- cubic LiTaCoIn (No. 216): r²SCAN+rVV10 density 10.64 g/cm^3, energy above the lowest-energy combination of other phases 200 meV/atom, cohesive energy per atom 4.48 eV/atom
- Cs3RbPb2Ge2 (C2): G0W0 with spin-orbit coupling theoretical energy band gap 1.49 eV
- monoclinic Mg₃GeSbN₅ (No. 4): r²SCAN+rVV10 with the gap of HSE06, with independent particles Im(ñ) of the film at 193 nm 0.77, refractive index n of the film at 193 nm 2.55
- tetragonal Al₂WO₆ (No. 136), temperature: 300, mass of: W, mass: 27.0: Boltzmann equation in r²SCAN, with W's mass set to 27 Tr(κph)/3 at T = 300 K from the phonon Boltzmann equation at the r2SCAN level, with one atomic species assigned a different mass 21.06 W m⁻¹ K⁻¹, largest eigenvalue of κ_lat (r2SCAN, phonon BTE, T = 300 K, one element's mass altered) 21.93 W m⁻¹ K⁻¹, lowest directional κL at 300 K (r2SCAN, phonon BTE, mass of one element altered) 20.63 W m⁻¹ K⁻¹, r2SCAN-BTE phonon thermal conductivity anisotropy factor (highest/lowest direction) at 300 K after changing the atomic mass of one element 1.06, direction-averaged κL at 300 K without isotope scattering (r2SCAN phonon BTE, modified atomic mass for one element) 21.21 W m⁻¹ K⁻¹, mean relative phonon linewidth at 300 K (BTE, r2SCAN, one element's mass changed) 1.31 %
- trigonal Mg₂MnC₃N₆ (No. 164), temperature: 300: Boltzmann equation in PET-OMat, on a structure that the potential relaxed and DFT didn't average phonon thermal conductivity at 300 K from Boltzmann transport with an ML potential 8.41 W m⁻¹ K⁻¹, MLIP-BTE lattice thermal conductivity κL in the best-conducting direction at 300 K 9.28 W m⁻¹ K⁻¹, smallest eigenvalue of κ_lat (ML potential, phonon BTE, T = 300 K) 6.65 W m⁻¹ K⁻¹, κL,max/κL,min at 300 K (MLIP, BTE) 1.40, isotropic average of κl at 300 K in the absence of isotopic disorder (MLFF-based Boltzmann transport calculation) 8.50 W m⁻¹ K⁻¹, avg. phonon linewidth/frequency (300 K, BTE, ML potential) 2.50 %
- rhombohedral TiV₄C₅ (No. 166), spin-orbit: if heavy: r²SCAN with the coupling to phonons r2SCAN electronic specific heat coefficient γ, including any spin-orbit correction 15.13 mJ/(mol K²)
- MoO3 (R3m): HSE06 hybrid DFT theoretical energy band gap 3.34 eV [measured: MoO3 (α, orthorhombic, Pnma): optical gap 3.1 eV (powder, 298 K, approximate, UV-Vis diffuse reflectance)]
- rhombohedral Ga₂Al₃SeI₉ (No. 148): r2SCAN meta-GGA G 2 GPa, elastic modulus (E) 7 GPa